First-principles data

non-crystalline Se43As29Ge28 by r2SCAN+rVV10 (remark: a learned potential made the glass; this method failed its lab check; its conductivities tend to be low) → κAF at 600 K 0.172 W/(m·K)
non-crystalline Al2O3-TiO2-TeO2 (molar ratio 20.5:15.7:63.9) by r2SCAN+rVV10 (remark: a learned potential made the glass; this method failed its lab check; its conductivities tend to be low) → κAF at 100 K 0.330 W/(m·K), κAF at 150 K 0.451 W/(m·K), κAF at 200 K 0.538 W/(m·K), κAF at 250 K 0.602 W/(m·K), κAF at 400 K 0.709 W/(m·K), κAF at 500 K 0.744 W/(m·K)
non-crystalline HfO2-SiO2 (39 mol% SiO2, balance HfO2) by r2SCAN+rVV10 (remark: a learned potential made the glass; this method failed its lab check; its conductivities tend to be low) → κAF at 100 K 0.339 W/(m·K), κAF at 150 K 0.463 W/(m·K), κAF at 200 K 0.554 W/(m·K), κAF at 250 K 0.622 W/(m·K), κAF at 400 K 0.740 W/(m·K), κAF at 500 K 0.781 W/(m·K)
non-crystalline ZrO2-Ta2O5 (molar ratio 75:25) by r2SCAN+rVV10 (remark: a learned potential made the glass; this method failed its lab check; its conductivities tend to be low) → κAF at 100 K 0.426 W/(m·K), κAF at 150 K 0.601 W/(m·K), κAF at 200 K 0.730 W/(m·K), κAF at 250 K 0.823 W/(m·K), κAF at 400 K 0.973 W/(m·K), κAF at 500 K 1.02 W/(m·K)
non-crystalline SiO2-P2O5-K2O (molar ratio 80.2:16.8:3) by r2SCAN+rVV10 (remark: a learned potential made the glass; the cells have voids; this method failed its lab check; its conductivities tend to be low) → κAF at 600 K 0.930 W/(m·K)
non-crystalline Te35Ge34Se31 by r2SCAN+rVV10 (remark: a learned potential made the glass; this method failed its lab check; its conductivities tend to be low) → κAF at 100 K 0.127 W/(m·K), κAF at 150 K 0.133 W/(m·K), κAF at 200 K 0.136 W/(m·K), κAF at 250 K 0.137 W/(m·K), κAF at 400 K 0.139 W/(m·K), κAF at 500 K 0.139 W/(m·K)
amorphous In68Ge19Zn13 oxide by r2SCAN+rVV10 (remark: a learned potential made the glass; this method failed its lab check; its conductivities tend to be low) → κAF at 600 K 0.827 W/(m·K)
amorphous Ge48Sn13Te23Se16 by r2SCAN+rVV10 (remark: a learned potential made the glass; this method failed its lab check; its conductivities tend to be low) → κAF at 100 K 0.177 W/(m·K), κAF at 150 K 0.189 W/(m·K), κAF at 200 K 0.193 W/(m·K), κAF at 250 K 0.195 W/(m·K), κAF at 400 K 0.198 W/(m·K), κAF at 500 K 0.198 W/(m·K)
amorphous Al51Ca49 oxide by r2SCAN+rVV10 (remark: a learned potential made the glass; this method failed its lab check; its conductivities tend to be low) → κAF at 100 K 0.530 W/(m·K), κAF at 150 K 0.746 W/(m·K), κAF at 200 K 0.887 W/(m·K), κAF at 250 K 0.981 W/(m·K), κAF at 400 K 1.13 W/(m·K), κAF at 500 K 1.17 W/(m·K)
non-crystalline C56B44 (2.501 g/cm3) by r2SCAN+rVV10 (remark: a learned potential made the glass; this method failed its lab check; its conductivities tend to be low) → κAF at 600 K 2.65 W/(m·K)
non-crystalline ZnO-SiO2 (molar ratio 70:30) by r2SCAN+rVV10 (remark: a learned potential made the glass; this method failed its lab check; its conductivities tend to be low) → κAF at 600 K 0.744 W/(m·K)
amorphous Si86Zn14 oxide by r2SCAN+rVV10 (remark: a learned potential made the glass; this method failed its lab check; its conductivities tend to be low) → κAF at 100 K 0.456 W/(m·K), κAF at 150 K 0.621 W/(m·K), κAF at 200 K 0.734 W/(m·K), κAF at 250 K 0.817 W/(m·K), κAF at 400 K 0.964 W/(m·K), κAF at 500 K 1.02 W/(m·K)
non-crystalline Se85Te10Ge5 by r2SCAN+rVV10 (remark: a learned potential made the glass; this method failed its lab check; its conductivities tend to be low) → κAF at 100 K 0.120 W/(m·K), κAF at 150 K 0.125 W/(m·K), κAF at 200 K 0.127 W/(m·K), κAF at 250 K 0.127 W/(m·K), κAF at 400 K 0.129 W/(m·K), κAF at 500 K 0.129 W/(m·K)
non-crystalline S40As39Se21 by r2SCAN+rVV10 (remark: a learned potential made the glass; this method failed its lab check; its conductivities tend to be low) → κAF at 100 K 0.140 W/(m·K), κAF at 150 K 0.151 W/(m·K), κAF at 200 K 0.157 W/(m·K), κAF at 250 K 0.160 W/(m·K), κAF at 400 K 0.164 W/(m·K), κAF at 500 K 0.165 W/(m·K)
non-crystalline Ge44Se32As24 by r2SCAN+rVV10 (remark: a learned potential made the glass; this method failed its lab check; its conductivities tend to be low) → κAF at 100 K 0.191 W/(m·K), κAF at 150 K 0.207 W/(m·K), κAF at 200 K 0.213 W/(m·K), κAF at 250 K 0.217 W/(m·K), κAF at 400 K 0.221 W/(m·K), κAF at 500 K 0.222 W/(m·K)
non-crystalline Hf0.8Zr0.2O0.8N0.8 by r2SCAN+rVV10 (remark: a learned potential made the glass; this method failed its lab check; its conductivities tend to be low) → κAF at 100 K 0.415 W/(m·K), κAF at 150 K 0.565 W/(m·K), κAF at 200 K 0.681 W/(m·K), κAF at 250 K 0.767 W/(m·K), κAF at 400 K 0.908 W/(m·K), κAF at 500 K 0.952 W/(m·K)
non-crystalline As42Se35Te23 by r2SCAN+rVV10 (remark: a learned potential made the glass; this method failed its lab check; its conductivities tend to be low) → κAF at 600 K 0.143 W/(m·K)
amorphous Ge21Te51Se28 by r2SCAN+rVV10 (remark: a learned potential made the glass; this method failed its lab check; its conductivities tend to be low) → κAF at 600 K 0.125 W/(m·K)
non-crystalline Te78Sb22 by r2SCAN+rVV10 (remark: a learned potential made the glass; this method failed its lab check; its conductivities tend to be low) → κAF at 100 K 0.151 W/(m·K), κAF at 150 K 0.157 W/(m·K), κAF at 200 K 0.159 W/(m·K), κAF at 250 K 0.160 W/(m·K), κAF at 400 K 0.161 W/(m·K), κAF at 500 K 0.161 W/(m·K)
amorphous Zn60In24W16 oxide by r2SCAN+rVV10 (remark: a learned potential made the glass; this method failed its lab check; its conductivities tend to be low) → κAF at 600 K 0.793 W/(m·K)
non-crystalline Se79As11Sb10 by r2SCAN+rVV10 (remark: a learned potential made the glass; this method failed its lab check; its conductivities tend to be low) → κAF at 600 K 0.137 W/(m·K)
amorphous Ge23Sn14Si6Te57 by r2SCAN+rVV10 (remark: a learned potential made the glass; this method failed its lab check; its conductivities tend to be low) → κAF at 600 K 0.149 W/(m·K)
non-crystalline Hf0.64Al0.36O1.3N0.35 by r2SCAN+rVV10 (remark: a learned potential made the glass; this method failed its lab check; its conductivities tend to be low) → κAF at 600 K 0.998 W/(m·K)
non-crystalline Se38Ge31Sb31 by r2SCAN+rVV10 (remark: a learned potential made the glass; this method failed its lab check; its conductivities tend to be low) → κAF at 100 K 0.151 W/(m·K), κAF at 150 K 0.159 W/(m·K), κAF at 200 K 0.162 W/(m·K), κAF at 250 K 0.164 W/(m·K), κAF at 400 K 0.165 W/(m·K), κAF at 500 K 0.166 W/(m·K)